crystal, system, functional, remark, Fermi contact term of the ⁶⁹Ga nucleus [MHz], gallium-69 principal hyperfine value of least magnitude [MHz], ⁶⁹Ga hyperfine tensor eigenvalue of second-largest magnitude [MHz], principal ⁶⁹Ga hyperfine coupling constant of largest magnitude [MHz]
a-GaZnO (Ga:Zn = 5:1), "Ga atom (neighbours O at 1.82, 1.86, 1.90 and 1.99 Å; nearest metal Ga at 2.93 Å; 1.94 Å from the defect) at an O vacancy (charge +1; the missing O was bonded to 3 Ga; nearest metals Ga at 1.8 Å, Ga at 1.9 Å, Ga at 2.9 Å, Zn at 3.7 Å and Ga at 3.7 Å)", HSE06 on r2SCAN geometries, not checked against measurements; a learned potential made the glass; this method's Ga and In couplings were 30 to 70% too small in two measured radicals; the isotropic part lacks core polarization; this form is never the stable one in HSE06, 195, 182, 185, 219
amorphous InGaZnO4 of low density (4.75 g/cm³), "Ga atom (neighbours O at 1.81, 1.82 and 1.83 Å; nearest metal In at 3.14 Å; 1.89 Å from the defect) at an O vacancy (charge +1; the missing O was bonded to 2 In and 1 Ga; nearest metals Ga at 1.9 Å, In at 2.0 Å, In at 2.5 Å, Ga at 3.3 Å and In at 3.7 Å)", HSE06 on r2SCAN geometries, not checked against measurements; a learned potential made the glass; this method's Ga and In couplings were 30 to 70% too small in two measured radicals; the isotropic part lacks core polarization; this form is never the stable one in HSE06, 476, 436, 437, 557